Compound  System  Method  Remark  Result
pristine RuAl(110)  surface Al atom (bonded to 6 Ru and 4 Al, and to Al of the adsorbate; 0.1 Å below the adsorbate-free surface's top heavy atom) beside intact adsorbed AlCl3, coverage 1.00 per nm²  PBEsol ΔSCF on r2SCAN+rVV10 geometries  its lab check passed, but had no case like this; its calibration, in a metal, may not carry over; at best metastable, as a reacted form is lower  EB(Al 2p3/2) (EF = 0, calibrated to one experimental line) 71.92 eV
indium zinc oxide (amorphous, 2 In per 1 Zn)  In atom (neighbours O at 2.17, 2.17, 2.21, 2.21, 2.32 and 2.33 Å; H at 2.30 Å; nearest metal Zn at 3.21 Å; 2.3 Å from the defect) at interstitial H (charge 0; as H on metal; nearest metals Zn at 1.7 Å, In at 2.3 Å, Zn at 2.4 Å, Zn at 2.6 Å and In at 3.2 Å)  LAK on r2SCAN geometries  a learned potential made the glass; the structure isn't a minimum in HSE06; the isotropic part lacks core polarization; this form is never the stable one in HSE06  isotropic hyperfine parameter a for In-115 -96.0 MHz; smallest-magnitude principal value of the ¹¹⁵In hyperfine tensor -87.0 MHz; middle eigenvalue of the In-115 hyperfine matrix (ordered by magnitude) -100 MHz; principal ¹¹⁵In hyperfine coupling constant of greatest magnitude -102 MHz